formula; symmetry; functional; direct absorption edge (α = 1 μm⁻¹) [eV]; theoretical absorption onset relative to the band gap [eV]; direct absorption edge (α = 10 μm⁻¹) [eV]; α_direct at λ = 589 nm [per μm]; ideal solar cell efficiency η (thickness L = 0.5 μm, direct absorption) [%]
WSiO5; C2/c; r2SCAN shifted to the HSE06 gap; 4.28; 0.42; 4.52; 0.00; 0.0